Computed values

Formula; Space group; System; Theory; Remark; Result; measured
Bi1 Cu2 La1 O2 Se2; P4mm; -; HISS; -; calculated smallest direct gap 1.584 eV; -
Am1 Br1 O1; P4/nmm; -; MS-B86bl; doubtful; "density of states within about 0.2 eV of the Fermi level 1.663 states/eV per atom; spin polarisation near the Fermi level 100 %"; -
K2 O4 U1; I4/mmm; -; HSE06; -; mean electron effective mass 2.58 m_e; -
Mg3 Pb2 S4 Se1; R3m; -; r2SCAN; -; "lattice constant a 4.123 Å; lattice constant c 56.24 Å; density 4.180 g/cm³; mean distance to the nearest neighbour 2.573 Å"; -
C10H12P2O4; P-1; pressure: 1 GPa; r2SCAN+D3(BJ); doubtful; "lattice constant b 5.997 Å; lattice constant c 8.761 Å"; -
Bi2 K1 Tl1 Zn2; P-3m1; -; SevenNet-l3i5 (machine-learned potential); without LO-TO splitting; highest zone-center phonon frequency 132 cm-1; -
mu-Nb6Co7; R-3m; at 5 GPa; r2SCAN; -; volume 13 Å³/atom; -
F6 Sb1 Tl1; R-3; -; PBEsol; without LO-TO splitting; highest zone-center phonon frequency 599 cm-1; -
Hg3 Mg2 Te7 Zn2; R3m; -; BLYP; -; calculated smallest direct gap 0.298 eV; -
Gd1 O4 Ta1; I4_1/a; -; r2SCAN; doubtful; hole mass (harmonic mean over directions) 2.087 m_e; -
Ba1 Mo2 O4; Imma; -; LDA; -; largest spin moment on one atom 1.441 μB; -
Cs2 F5 Ni1; P4/mmm; -; MS1; -; net magnetic moment 0.0 μB/atom; -
Ge5 Si1 Sn2; Pmm2; -; r2SCAN; -; "lattice constant a 4.150 Å; lattice constant b 4.156 Å; lattice constant c 11.77 Å; density 5.145 g/cm³; mean distance to the nearest neighbour 2.509 Å"; -
Au3 Bi1 In1 Sb1; P2_1/m; -; WC; -; calculated band gap 0.0 eV; -
Hg1 S1; I-4m2; -; HSE03; doubtful: the gap is so narrow that the bands may be inverted; hole mass (harmonic mean over directions) 0.066 m_e; -
Si1 Sn1; P-3m1; uniaxial strain ∥ [11-20]: -2%; GFN1-xTB (tight binding); -; volume 27 Å³/atom; -
P; P2/m; -; BEEF-vdW; -; "shear modulus (Hill average) 16.25 GPa; Young's modulus (Hill average) 39.65 GPa; Poisson's ratio (Hill average) 0.220"; "P (plastic crystal phase): shear modulus 1.8 GPa; P (white, I-43m): Young's modulus 4.61 GPa, Poisson's ratio 0.335"
PuGa; Pm-3m; -; HSE06; -; "density of states within about 0.2 eV of the Fermi level 1.468 states/eV per atom; spin polarisation near the Fermi level 64.49 %; largest spin moment on one atom 4.979 μB"; -
Mo1 Pd1 Pt1; Cmmm; -; EAM (force field); -; volume 15 Å³/atom; -
Ru; -; (0001) biaxial strain, ε = -0.8%; EAM (force field); without LO-TO splitting; highest zone-center phonon frequency 323 cm-1; -
Fe2 Sn1; P-3m1; -; HSE06; -; formation energy 0.1 eV/atom; -
Ga1 In3 P4; Amm2; (001) biaxial strain, ε = +0.75%; PBEsol; -; lowest optical phonon at the zone centre (negative if imaginary) 52.78 cm⁻¹; -
Bi1 Ca2 Cd1 Sb1; Cmc2_1; -; HSE06; -; "lattice constant a 4.694 Å; lattice constant b 17.80 Å; lattice constant c 7.333 Å; density 5.675 g/cm³; mean distance to the nearest neighbour 3.036 Å"; -
Ba1 Fe1 La1 O6 Sn1; Pc; -; HSE06; not the ground state; "density 6.912 g/cm³; mean distance to the nearest neighbour 2.134 Å; lattice constant a 5.700 Å; lattice constant b 5.734 Å; lattice constant c 9.845 Å; β of the conventional cell 125.3 °"; -